Simulation summary

crystal; symmetry; system; theory; remark; result
wurtzite Al0.67Sc0.33N with substitutional Hf (8.33% of cations) and substitutional C (8.33% of anions); -; zero pressure, one Al28Sc16Hf4C4N44 SQS; r2SCAN+rVV10; this method missed its lab check; electromechanical coupling factor kt² 25.8 %
W-doped InGaZnO4 (R3m, 6.25% of Zn sites, 7.7×10²⁰ cm⁻³); -; Ga and Zn on distinct layers, neutral supercell dopants, host r2SCAN lattice constants, 3m site symmetry, SOC neglected; TASK on r2SCAN geometries; the same calculation in HSE06 missed its lab check; "Fermi energy measured from the top of the valence band 3.979 eV; absorption-edge blueshift 1.337 eV; electron optical effective mass 0.509 mₑ; bare free-carrier plasmon energy 2.04 eV"
Si; Fd-3m; Si-site Re impurity at the Frank partial bounding an extrinsic stacking fault, Burgers vector 1/3⟨111⟩, line along ⟨110⟩, fault plane (111), core structure: 5/7 ring, with every atom fourfold, one defect per 15.4 Å of line; r2SCAN; not checked against measurements; "core-site defect level (0/-1) above bulk E_v 0.33 eV; charge transition level ε(0/-1) in the bulk, relative to the VBM 0.21 eV"
a-InZnO (In:Zn = 1:3); -; "Zn atom (bonded to 4 O; 3.46 Å from the defect) at interstitial H (charge -1; as H on metal; nearest metals Zn at 1.5 Å, Zn at 1.8 Å, Zn at 2.1 Å, Zn at 2.7 Å and Zn at 3.1 Å)"; r2SCAN; "not checked against measurements; a learned potential made the glass; usually not the lowest form at this charge; without the cell's charged background, about 0.2 eV higher per unit of positive charge; with the core hole its sign may differ"; "initial-state Zn 1s core-level binding energy shift relative to the Zn average in the defect-free film -0.13 eV; Zn 1s binding energy shift without final-state effects, relative to the same atom in the absence of the defect -0.04 eV"
a-InGaO (In:Ga = 1:5); -; O atom (bonded to 1 In and 2 Ga at 1.82 to 2.21 Å) (the 2nd highest in coupling of 3 such), defect-free, melt-quenched sample 6; HSE06 on r2SCAN geometries; "such values missed their lab check; a learned potential made the glass"; nuclear quadrupole coupling constant C_Q of ¹⁷O 6.18 MHz
clean c-TaN(100) with a distorted structure; -; "Cl atom (bonded to Si, and to Ta of the surface; one of 3 alike) of intact adsorbed SiHCl3, surface coverage 0.65 nm⁻²"; RPBE ΔSCF on r2SCAN+rVV10 geometries; "not checked against measurements; the thin slab distorts; the surface is metastable, as it has a lower form; partly dissociated, with a bond stretched by over 18%; the slab is probably too thin, so it may be 0.4 eV off; at best metastable, as a reacted form is lower"; Cl 2p3/2 BE shift (after adding the work function of the surface without adsorbates, reference: Cl attached to Si in SiHCl3 vapor) -3.99 eV
step in which adsorbed CH2CHCHCH and adsorbed O react to give adsorbed CH2CHCCH and adsorbed OH on Ir(100); -; -; optB88-vdW//rev-vdW-DF2; not checked against measurements; reaction energy at infinite separation of the adsorbed species -0.29 eV
bare Mo(110); -; Si atom (bonded to F and 3 C) of intact adsorbed SiMe3F, coverage 0.89 per nm²; PBEsol ΔSCF on r2SCAN+rVV10 geometries; "not checked against measurements; at best metastable, as a reacted form is lower; the hole is probably overscreened in this small cell"; core-level Si 2p3/2 binding-energy shift (relative to Si bonded to F and 3 C in gaseous SiMe3F, after adding the adsorbate-free surface's work function) -0.46 eV